Calculated properties

r2SCAN+rVV10 run on ScGeSe3 in Cmc21, no. 36 (remark: has imaginary modes) finished: maximum imaginary frequency in the phonon spectrum (given as negative) = -11 1/cm, phonon cut-off frequency ν_max = 285 1/cm
r²SCAN run on BiInNbO6 in P42nm, no. 102 (remark: has imaginary modes) finished: maximum imaginary frequency in the phonon spectrum (given as negative) = -445 1/cm
r²SCAN run on cubic trisilver phosphate (remark: has imaginary modes) finished: maximum imaginary frequency in the phonon spectrum (given as negative) = -30 1/cm, phonon cut-off frequency ν_max = 1008 1/cm, highest zone-center longitudinal optical phonon frequency = 1008 1/cm
r2SCAN+rVV10 run on SrV2F12 in P-4m2, no. 115 (remark: has imaginary modes) finished: maximum imaginary frequency in the phonon spectrum (given as negative) = -53 1/cm, phonon cut-off frequency ν_max = 825 1/cm, highest zone-center longitudinal optical phonon frequency = 825 1/cm
r2SCAN+U+rVV10 run on MnN2F4 in C2/m, no. 12 (remark: has imaginary modes) finished: maximum imaginary frequency in the phonon spectrum (given as negative) = -36 1/cm, phonon cut-off frequency ν_max = 2420 1/cm
r²SCAN run on barium hexafluorostannate in R-3m, no. 166 (remark: has imaginary modes) finished: maximum imaginary frequency in the phonon spectrum (given as negative) = -53 1/cm, phonon cut-off frequency ν_max = 608 1/cm, highest zone-center longitudinal optical phonon frequency = 603 1/cm
r²SCAN run on WMoO6 in Amm2, no. 38 (remark: has imaginary modes) finished: maximum imaginary frequency in the phonon spectrum (given as negative) = -65 1/cm, phonon cut-off frequency ν_max = 1066 1/cm, highest zone-center longitudinal optical phonon frequency = 998 1/cm
r2SCAN+rVV10 run on CaAu2SnS4 in I222, no. 23 (remark: has imaginary modes) finished: maximum imaginary frequency in the phonon spectrum (given as negative) = -74 1/cm, phonon cut-off frequency ν_max = 359 1/cm, highest zone-center longitudinal optical phonon frequency = 359 1/cm
r²SCAN run on LaMnS3 in Pnma, no. 62 (remark: has imaginary modes) finished: maximum imaginary frequency in the phonon spectrum (given as negative) = -92 1/cm
r2SCAN+U run on YAgNiF6 in P-31c, no. 163 (remark: has imaginary modes) finished: maximum imaginary frequency in the phonon spectrum (given as negative) = -10 1/cm, phonon cut-off frequency ν_max = 485 1/cm, highest zone-center longitudinal optical phonon frequency = 485 1/cm
r2SCAN+rVV10 run on Na3As-type trisodium antimonide (remark: has imaginary modes) finished: maximum imaginary frequency in the phonon spectrum (given as negative) = -17 1/cm, phonon cut-off frequency ν_max = 220 1/cm, highest zone-center longitudinal optical phonon frequency = 209 1/cm
r²SCAN run on Sr2CaMoO6 in Pmmn, no. 59 (remark: has imaginary modes) finished: maximum imaginary frequency in the phonon spectrum (given as negative) = -163 1/cm, phonon cut-off frequency ν_max = 848 1/cm, highest zone-center longitudinal optical phonon frequency = 846 1/cm
r2SCAN+rVV10 run on molybdenum dioxydibromide in Cc, no. 9 (remark: has imaginary modes) finished: maximum imaginary frequency in the phonon spectrum (given as negative) = -44 1/cm, phonon cut-off frequency ν_max = 990 1/cm
r²SCAN run on magnesium fluorotitanate in Fm-3m, no. 225 (remark: has imaginary modes) finished: maximum imaginary frequency in the phonon spectrum (given as negative) = -33 1/cm, phonon cut-off frequency ν_max = 738 1/cm, highest zone-center longitudinal optical phonon frequency = 738 1/cm
r²SCAN run on NASICON-type NaTi2(AsO4)3 (remark: has imaginary modes) finished: maximum imaginary frequency in the phonon spectrum (given as negative) = -22 1/cm, phonon cut-off frequency ν_max = 1041 1/cm, highest zone-center longitudinal optical phonon frequency = 1041 1/cm
r2SCAN+U run on FeInGaF6 in C2, no. 5 (remark: has imaginary modes) finished: maximum imaginary frequency in the phonon spectrum (given as negative) = -61 1/cm, phonon cut-off frequency ν_max = 520 1/cm, highest zone-center longitudinal optical phonon frequency = 518 1/cm